DFT results

## AlN (0001) face with adsorbed fluorine (F/top-layer Al atomic ratio = 0.75), surface Al atom (bonded to 3 N and F; 1.8 Å below the adsorbate-free surface's top heavy atom) beside intact adsorbed ZrCl4, areal coverage of 1.00 per square nanometer
r2SCAN ΔSCF on r2SCAN+rVV10 geometries results
remark: its lab check passed, but had no case like this; the slab has an unscreened polarization field; a bond of the surface opens
final-state component of the Al 2p3/2 CLS (referenced to the substrate line): 0.27 eV